First-principles data

LDA run on GaCa4P (P4/mmm, tetragonal) finished: E_form = -0.64 eV atom⁻¹
GGA-PBEsol run on BiCa4Te2Br (I4/mmm, tetragonal), (100) surface, t_film = 15.7 Å finished: IP = 4.02 eV
GGA-PBEsol run on Au4Mg4Sr3 (Immm, orthorhombic), substitutional Pt on the Au site (Pt_{Au}) (9-fold site), 1/12 substitution finished: density of electronic states g(E) within roughly 0.4 eV on either side of the Fermi level = 0.476 states/eV per atom
sX-LDA run on Mg2Si (P4/nmm, tetragonal) finished: theoretical bandgap energy = 0.00 eV; vs measured: Mg2Si (antifluorite, Fm-3m): band gap = 0.78 eV (indirect, extrapolated to 0 K, electrical measurements)
BEEF-vdW run on AlLa5Mg4 (P4/mmm, tetragonal) finished: density of electronic states g(E) within roughly 0.2 eV on either side of the Fermi level = 1.103 states/eV per atom
rSCAN run on Cd1 P2 Rb4 (R-3m), rubidium-site potassium (9-fold site), 1 out of 16 finished: theoretical max. energy gap near EF = 0.837 eV, theoretical HOMO-LUMO gap = 0.837 eV
r²SCAN run on La3ScO6 (R-3) finished: mean atomic volume = 16.5 Å³ per atom
r²SCAN run on WTa2Ge3Si3 (C2, monoclinic) finished: cell length a = 4.808 Å, cell parameter along the b axis = 8.411 Å, unit cell dimension c = 6.616 Å